## isolated neutral Sr–Tl atom pair, lowest electronic state found, positive when Tl carries the partial positive charge
scalar-relativistic r2SCAN results
dipole moment (0.35 Å apart): -1.60 D
dipole moment (0.4 Å apart): -3.34 D
dipole moment (0.45 Å apart): -1.09 D
dipole moment (0.5 Å apart): -1.55 D
dipole moment (0.6 Å apart): -2.02 D
dipole moment (0.7 Å apart): -6.45 D

## gaseous CCl2Br, name: bromodichloromethyl radical
B2GP-PLYP-D3(BJ)//ωB97X-D3(BJ) results
remark: not checked against measurements
vertical ionization energy: 8.32 eV
vertical electron affinity: 0.80 eV
adiabatic electron affinity: 2.05 eV
anion vertical detachment energy: 3.13 eV

## bare (111)-oriented rhodium surface, C atom (in C6H18N3Si; bonded to 3 H and N; C-N 1.47 Å; one of 5 alike) of reacted SiH(NMe2)3 (split into C6H18N3Si (on Rh) and H (on Rh)), 1.01 nm⁻² coverage
PBEsol ΔSCF on r2SCAN+rVV10 geometries results
remark: its lab check passed, but had no case like this; other products may be lower
core-level C 1s binding energy (from the Fermi level, calibrated to one measured line): 285.38 eV

## interstitial oxygen in amorphous InGaZnO₄ quenched at 3 K/ps, EF = E_CBM, μ_O = ½E(O₂), peroxide site, bond lengths at q = 0: O(1)–Ga 2.02 Å, O(1)–In 2.22 Å, O(2)–In 2.16 and 2.24 Å
HSE results
remark: a learned potential made the glass; not checked against measurements, and a related check on crystals missed; one site in one model
formation energy (charge 0): 1.29 eV
formation energy (charge -2): -0.76 eV

## gas-phase dissociative ionization e⁻ + ZrCl(OMe)2 → ZrCl(OMe) + OCH3⁺ (rearranged) + 2 e⁻
PBE0-D3(BJ)//ωB97X-D3(BJ) results
remark: not checked against measurements; a ground state's spin is unsure
thermochemical threshold energy at 0 K: 12.39 eV

## gas-phase DI process e⁻ + Ru(CO)₃(PH₃) → 2e⁻ + Ru(CO)₂(PH₃)⁺ + CO
r2SCAN-D4//ωB97X-D3(BJ) results
remark: not checked against measurements
thermochemical threshold energy at 0 K: 8.96 eV

## amorphous SiO₂ with 4.1×10¹⁴ OH/cm², reaction O-H* + HfCp(NMe2)3 → O-Hf(C5H5)(NMe2)2* + HNMe2 (HfCp(NMe2)3 = (cyclopentadienyl)tris(dimethylamido)hafnium) at a full inhibitor layer of butyl(dimethylamino)dimethylsilane (bound by SiMe2(nBu)(NMe2) + H* → SiC6H15* + C2H7N; 2.1 per nm²), less one molecule per cell,, 1.45 nm² periodic slab, gas held at 10 Pa
transition-state theory on rev-vdW-DF2//r2SCAN+rVV10 results
remark: not checked against measurements; an unconfirmed saddle; one patch of a glass that a learned potential made; the slab has a lower form; with estimated vibrations
Arrhenius activation energy of the reaction from the adsorbed state (250 °C): 0.07 eV
log10 of the rate constant of the reaction from the adsorbed state in s⁻¹ (250 °C): 11.1
log10 of the reverse rate constant in s⁻¹ (250 °C): 6.8
log10 of the reaction probability per collision (250 °C): -0.3

## one F atom replacing one O atom in amorphous In-Ga-Zn oxide (In:Ga:Zn atomic ratio 3:2:1), O site originally coordinated by Ga (2.00 Å) and three In (2.15, 2.17 and 2.23 Å)
HISS results
remark: a learned potential made the glass; not checked against measurements; one site in one model
reaction energy of filling the O vacancy (negative if favourable) (from ½F2, charge 0 when empty and +1 when filled, Fermi level at the conduction band minimum): -5.09 eV
reaction energy of filling the O vacancy (negative if favourable) (from ½F2, charge +2 when empty and +1 when filled, Fermi level at the conduction band minimum): -5.04 eV

## a-HfO₂ with OH coverage of 6.7 nm⁻², surface Hf atom (bonded to 6 O, and to N of the adsorbate; 3.2 Å below the adsorbate-free surface's top heavy atom) beside intact adsorbed trimethyl(pyrrolidino)silane, 0.84 nm⁻² coverage
PBEsol ΔSCF on r2SCAN+rVV10 geometries results
remark: its lab check passed, but had no case like this; one small patch, and a learned potential made the glass; less sure for a transition metal in a compound
core-level Hf 4f7/2 binding-energy shift (relative to the substrate's own line): 0.26 eV

## one N atom replacing one O atom in amorphous In-Ga-Zn oxide (In:Ga:Zn atomic ratio 10:1:1), at the oxygen site with four indium nearest neighbours at 2.09, 2.15, 2.26 and 2.42 Å prior to defect formation
HSE results
remark: a learned potential made the glass; not checked against measurements, and a related check on crystals missed; a single hole may be bound too weakly; one site in one model
transition level below conduction band (0/-1): 0.65 eV
transition level above valence band (0/-1): 1.38 eV

## gas-phase reaction ZnMe2(py) → ZnMe2 + pyridine, py: pyridine
a collision-limit estimate on CCSD(T)//PBE0-D3(BJ) results
remark: not checked against measurements
log10 of an upper bound on the high-pressure rate constant in s⁻¹ (200 °C): 12.8

## one Rh atom on free-standing graphene with a divacancy whose 4 rim atoms each carry one H
RPBE on r2SCAN+rVV10 geometries results
remark: the same calculation in r2SCAN+rVV10 missed its lab check
binding energy (at its deepest site, against the free atom, positive if bound): 2.28 eV
energy relative to the free atom (at the transition state for passing through): -1.43 eV
energy relative to an adatom on the pristine sheet (at its deepest site): -1.38 eV
energy relative to an adatom on the pristine sheet (at the transition state for passing through): -0.52 eV

## amorphous oxide of In and Ga in the atomic ratio 1:5, Ga atom (bonded to 4 O; 3.62 Å from the defect) at an O vacancy holding one H (charge -1; as H on metal; the missing O was bonded to 1 In and 2 Ga; nearest metals Ga at 1.9 Å, In at 2.0 Å, Ga at 2.4 Å, Ga at 3.4 Å and Ga at 3.6 Å)
LAK on r2SCAN geometries results
remark: such values missed their lab check; a learned potential made the glass; metals trap two of the electrons, and in HSE06 such forms are almost never as stable as charge +1; the sign means little, as η is near 1
quadrupole coupling C_Q of ⁷¹Ga: 18.7 MHz

## hexagonal SiC (P6₃mc, hexagonal), substitutional Bi on the Si site at the (3,1) single Shockley stacking fault on the (0001) plane, 4H, Zhdanov sequence towards the Si face, q = +1
r2SCAN (VASP) results
Bader charge of Bi (on the site nearest the fault plane): 1.3 e
shortest Bi-C distance (on the site nearest the fault plane): 2.136 Å
displacement of Bi off its site (on the site nearest the fault plane): 0.00 Å
Bader charge of Bi (far from the fault): 1.3 e
shortest Bi-C distance (far from the fault): 2.139 Å
displacement of Bi off its site (far from the fault): 0.00 Å

## added Cd atom in organosilicate glass (SiCOH), methyl-to-silicon ratio 2:3, q = 0 e, averaged over the simulation cells
DD-PBE0 on r2SCAN geometries results
remark: not checked against measurements; the glass is a bond-switching model
barrier to migrate 10 Å from its lowest site: 0.64 eV

## gas-phase reaction Sc(iPr)3 → Sc(iPr)2 + iPr
PBE0-D3(BJ) results
Sc-C distance to the leaving ligand in the reactant: 2.183 Å
total Wiberg-Mayer bond order to the leaving ligand: 0.70
relaxed force constant of the bond that breaks: 162 N/m
Bader charge on the leaving ligand in the reactant: -0.61 e
electronic dissociation energy to unrelaxed fragments: 301 kJ/mol

## MnP-type NiSi, vacancy-assisted diffusion of substitutional Ru on Ni sites, path: the lowest for long-range travel along one line
GGA-PBEsol results
remark: a rival form or path lies close; not checked against measurements
migration volume (positive if pressure raises the barrier): 2.4 Å³
slope of the migration barrier with tensile biaxial strain in the (001) plane: -18 meV/%
slope of the migration barrier with tensile strain under uniaxial stress along [100]: 18 meV/%

## bare monoclinic ZrO2(-111), recoil ejection of O from the surface, kick along the outward normal to the O atom, which has 2 O-Zr bonds to the surface and is outermost, 1.33 nm² cell at 0 K
HSE06 on r2SCAN geometries results
remark: not checked against measurements
frozen-atom removal energy (to take neutral O far away with every atom frozen): 9.18 eV

## cubic ZnSe, P_Se
DD-RSH-CAM results
remark: a lower state may be missing; this method missed its lab check
transition level above valence band (0/-1): 0.74 eV
transition level below conduction band (0/-1): 2.34 eV
observed: ZnSe (F-43m): defect level above the valence band 90 meV (for P, shallow acceptor, approximate), defect level above the valence band 85 meV (for P, acceptor)

## HfF₄ (100), reaction Hf(NMe2)* + 3 F* → Hf vacancy + HfF3(NMe2)(g) at a top Hf atom (originally bonded to 6 F), simulation cell with a 1.52 nm² cross-section parallel to the surface
rev-vdW-DF2//r2SCAN+rVV10 results
remark: not checked against measurements
desorption energy of the etch product: 3.05 eV

## gas-phase dissociation ZrCl(OMe)⁻ → Zr(OMe) + Cl⁻
ωB97M-V//ωB97X-D3(BJ) results
remark: not checked against measurements
dissociation energy at 0 K: 2.62 eV

## one Ni atom on suspended single-layer 1T-PtSe₂ with a closest-spaced pair of V_Se, one per face, adatom binding site, substrate supercell of 46 atoms
HSE06+rVV10 on r2SCAN+rVV10 geometries results
highest filled level relative to the vacuum (on the atom's side): -5.70 eV
lowest empty level relative to the vacuum (on the atom's side): -4.63 eV

## the gas-phase dissociative ionization e⁻ + POI → PI⁺ + O + 2 e⁻
B2GP-PLYP-D3(BJ)//ωB97X-D3(BJ) results
remark: not checked against measurements
thermochemical threshold energy at 0 K: 14.78 eV

## gas-phase reaction tmeda → CH3N(CH3)CHCH2 + HN(CH3)2, tmeda: tetramethylethylenediamine
transition-state theory on PBE0-D3(BJ) with Lindemann falloff results
remark: the same calculation in ωB97M-V missed its lab check on main-group rates
log10 of the rate constant in s⁻¹ (300 °C, in 100 Pa of N2): -9.6